ordered Ge$_{0.3}$Si$_{0.7}$ (C2), point defect V$_{\mathrm{Ge}}^{0}$ (site 2 of 2), germanium-rich, 40 atoms/cell | LDA (remark: doubtful: it includes the strain energy of another functional's geometry) | formation enthalpy 4.0 eV
In4AlPAs4 (Cm), neutral In vacancy (site 1 of 4), 30-atom cell, from the pure elements | PET-MAD-S 1.6 (machine-learned potential) | formation enthalpy 3.9 eV
B$_6$As (R$\bar{3}$m), point defect As$_{\mathrm{B}}^{0}$ (next to 6 B), arsenic-rich, 56 atoms/cell | revTPSS (remark: doubtful: it includes the strain energy of another functional's geometry) | formation enthalpy 4.3 eV
Na$_4$SnO$_3$ (P1), point defect V$_{\mathrm{Na}}^{0}$ (site 4 of 4), 32 atoms per supercell, pure elements as reference | PBEsol | formation enthalpy 2.1 eV